Computed values

Q: What does PBEsol give for Cd₃MgSeTe₃ [P3m1, No. 156] (-2.4% biaxial strain in the (0001) plane)?
A: The theoretical minimum direct band gap is 0.468 eV.

Task: estimate the RS-DDH result for Ta2SnO6 [C2/c].
Answer: theoretical minimum direct band gap 3.451 eV

Q: What does HSE06+D3 give for C22H24S2 [P-1] (at 2 GPa)?
A: The theoretical minimum direct band gap is 3.362 eV.

Q: What does r2SCAN+D3(BJ) give for ordered AsSe₁.₅S₀.₅ [Cm, No. 8]?
A: The theoretical minimum direct band gap is 1.000 eV.

Q: What does rVV10 give for carbon diselenide (CSe₂) [Pa3̄, No. 205]?
A: The theoretical minimum direct band gap is 2.241 eV.

Task: estimate the HSE06+D3 result for C5H8Se3 [C2/c].
Answer: theoretical minimum direct band gap 2.728 eV and hole conductivity effective mass (directional harmonic mean) 2.332 mₑ

Task: estimate the SCAN+rVV10 result for C₈H₁₂P₄ [P1̄, No. 2].
Answer: theoretical minimum direct band gap 2.506 eV

Q: What does HSE03 give for C₆H₆IP [P2₁/m, No. 11] (-1.6% uniaxial strain along [010])?
A: The theoretical minimum direct band gap is 3.621 eV.

Q: What does rev-vdW-DF2 give for Ag₂C₂CaO₆ [P3̄, No. 147]?
A: The theoretical minimum direct band gap is 2.882 eV.

Q: What does SCAN+rVV10 give for Mg₂O₈Sb₂Sr [R3̄, No. 148] (+2.25% biaxial strain in the (0001) plane, other dimensions held)?
A: The theoretical minimum direct band gap is 2.524 eV.

Q: What does r2SCAN+D3(BJ) give for C₁₂F₈N₄O₂ [C2/m, No. 12]?
A: The theoretical minimum direct band gap is 1.361 eV.

Task: estimate the DD-RSH-CAM result for Bi₂Ca₂CsK [P4mm, No. 99].
Answer: theoretical minimum direct band gap 1.783 eV and median energy of optical excitations 3.829 eV

Task: estimate the vdW-DF-cx result for FLuO₃Se [P1̄, No. 2].
Answer: theoretical minimum direct band gap 4.164 eV

Task: estimate the mBEEF result for Al₂O₅Si [Pnnm, No. 58].
Answer: theoretical minimum direct band gap 5.791 eV
In the lab, it shows a band gap of 9.2 eV (andalusite, 300 K, normal-incidence specular reflectance).

Q: What does TPSS give for CaO₆Sn₂Sr [P4/mmm, No. 123]?
A: The theoretical minimum direct band gap is 2.742 eV.

Q: What does vdW-DF-cx give for γ-magnesium dihydride (+1.6% uniaxial strain along [010], other dimensions held)?
A: The theoretical minimum direct band gap is 4.045 eV.